- GaAs, Pt replacing Ga, net charge -1 e: HSE06 (partly with r2SCAN force constants) + T-matrix (remark: not checked against measurements; the defect's scattering is probably a little low; a weak resonance can come from the cell's size; rough, as its electronic state depends on the k-points; the force constants are rough) resonant phonon-scattering frequency 1.2 THz
- beta-SiC, Sb replacing Si, net charge +1 e: PBEsol (partly with r2SCAN force constants) + T-matrix (remark: not checked against measurements; the defect's scattering is probably a little low; a weak resonance can come from the cell's size; from a small supercell, whose images affect the defect strongly) resonant phonon-scattering frequency 4.6 THz
- bixbyite In₂O₃ (Ia3̄, #206), Fe interstitial, +2 charge state with 4 unpaired e⁻: r2SCAN + T-matrix (remark: not checked against measurements; the defect's scattering is probably a little low; a weak resonance can come from the cell's size; leaves out scattering by the defect's spin or reorientation; rough, as an atom is too loosely held to be harmonic) resonant phonon-scattering frequency 0.80 THz
- zinc-blende BP (F-43m), Hf on B's site, charge +1, Hf relaxed off the site: r2SCAN + T-matrix (remark: not checked against measurements) resonant phonon-scattering frequency 2.8 THz
- alpha-Al2O3 (R-3c), Hf on Al's site, neutral, 1 unpaired electron: r2SCAN + T-matrix (remark: not checked against measurements; leaves out scattering by the defect's spin or reorientation) resonant phonon-scattering frequency 3.3 THz
- cubic diamond (C), substitutional Li atom, charge state +1, 2 unpaired electrons, off-center Li: PBEsol (partly with r2SCAN force constants) + T-matrix (remark: not checked against measurements; leaves out scattering by the defect's spin or reorientation; from a small supercell, whose images affect the defect strongly; rough, as a distortion around the defect is nearly unstable) resonant phonon-scattering frequency 7.2 THz
- AlN, C interstitial, net charge +2 e: r2SCAN + T-matrix (remark: not checked against measurements; the defect's scattering is probably a little low; a weak resonance can come from the cell's size) resonant phonon-scattering frequency 3.7 THz
- beta-Si₃N₄ (P6₃/m, #176), O replacing N, site: N, Wyckoff 2c (3-fold axis), charge state: -1: r2SCAN + T-matrix (remark: not checked against measurements; the defect's scattering is probably a little low; a weak resonance can come from the cell's size; this method makes the pure crystal's conductivity far too high) resonant phonon-scattering frequency 5.5 THz
- Si, substitutional Se atom, net charge +2 e: r2SCAN + T-matrix (remark: not checked against measurements) resonant phonon-scattering frequency 7.1 THz
- zinc-blende GeSi (F-43m), V on Si's site, ordered model, charge -1, 2 unpaired electrons: HSE06 (partly with r2SCAN force constants) + T-matrix (remark: not checked against measurements; leaves out scattering by the defect's spin or reorientation; from a small supercell, whose images affect the defect strongly; the real, disordered material conducts heat much less well) resonant phonon-scattering frequency 2.3 THz
- ZnInGaO4 (R3m), interstitial Fe, ordered model, charge +3, 5 unpaired electrons: HSE06 (partly with r2SCAN force constants) + T-matrix (remark: not checked against measurements; the defect's scattering is probably a little low; a weak resonance can come from the cell's size; leaves out scattering by the defect's spin or reorientation; the real, disordered material conducts heat much less well) resonant phonon-scattering frequency 1.8 THz
- zinc-blende InP (F-43m), Mg on In's site, charge -1: r2SCAN + T-matrix (remark: not checked against measurements; the defect's scattering is probably a little low; a weak resonance can come from the cell's size; the change in the bonds probably reaches beyond the atoms calculated) resonant phonon-scattering frequency 3.0 THz
- Ge, substitutional O atom, off-site O (O_i-vacancy-like), q = -1, total spin moment 1 μ_B: r2SCAN + T-matrix (remark: not checked against measurements; leaves out scattering by the defect's spin or reorientation; rough, as an atom is too loosely held to be harmonic) resonant phonon-scattering frequency 1.1 THz
- InAs, Ge replacing In, net charge +1 e: PBEsol (partly with r2SCAN force constants) + T-matrix (remark: not checked against measurements; the defect's scattering is probably a little low; a weak resonance can come from the cell's size; the host's gap nearly or wholly closes in this functional) resonant phonon-scattering frequency 2.2 THz
- zinc-blende ZnSe (F-43m), Be on Zn's site, neutral: r2SCAN + T-matrix (remark: not checked against measurements; a lower structure may have been missed; this charge state may not be the stable one) resonant phonon-scattering frequency 3.1 THz
- GaN, Y replacing Ga, neutral charge state: r2SCAN + T-matrix (remark: not checked against measurements) resonant phonon-scattering frequency 3.1 THz
- GaSb, B replacing Ga, neutral charge state: PBEsol (partly with r2SCAN force constants) + T-matrix (remark: not checked against measurements; the host's gap nearly or wholly closes in this functional) resonant phonon-scattering frequency 2.6 THz